First-principles data

- Fe2 Mg1 in P6₃/mmc, neutral missing iron atom (VFe) (site 2 of 2), 36-atom simulation cell, Mg-rich chemical potentials: r2SCAN defect formation energy 1.57 eV